Compound  Symmetry  Theory  Remark  E_f [eV per atom]
Li₂SnWSe₆  #146  rSCAN  doubtful: it includes the strain energy of another functional's geometry  -0.6
InSbS₄  #65  PBEsol  -  -0.1
PbSi5C3Ge3  P3m1  PBEsol  -  0.5
ordered InSb₀.₇₅As₀.₂₅  #215  PET-MAD-S 1.6 (machine-learned potential)  -  -0.3